- Ge2Sc2Te5 (P-3m1): DFT-LDA theoretical direct band gap 0.642 eV
- orthorhombic GaNbO<sub>4</sub> (Cmmm): HSE06@PBE theoretical direct band gap 3.473 eV
- tetragonal ordered InAs<sub>0.5</sub>Sb<sub>0.5</sub> (P-4m2): DFT-LDA B<sub>0</sub> 52 GPa
- rhombohedral PdCo (R-3m), biaxially strained by -0.75% in the (0001) plane: MACE-MPA-0 (machine-learned potential) (remark: not the ground state) energy relative to the unstrained structure 1.838 meV per atom, mean biaxial stress (tension positive) -2.982 GPa